Computed values

When In4AuPtLi (space group No. 123) is calculated with GGA-PBEsol, the phonon-limited resistivity at 300 K along the best direction is 9.02 μΩ cm, the ratio of the highest to the lowest resistivity by direction is 1.10, the phonon-limited resistivity at 77 K by Ziman's formula is 1.93 μΩ cm, the rise of the phonon-limited resistivity with temperature at 300 K is 0.35 % per K, the Drude lifetime of the electrons at 300 K is 11.4 fs and the plasma energy in PBEsol is 6.79 eV.